Q: What does r2SCAN give for RbBa3O2 (Pmmn)?
A: The formation energy is -1.77 eV per atom.

Q: What does r2SCAN give for Gd8Sc8W7TeO48 (P1)?
A: The formation energy is -3.15 eV per atom.

Task: estimate the r2SCAN+U result for Cs2NiO4 (Pnma).
Answer: formation energy -0.87 eV per atom

Q: What does r2SCAN give for C2Pa2Re (I4/mmm)?
A: The formation energy is -0.38 eV per atom.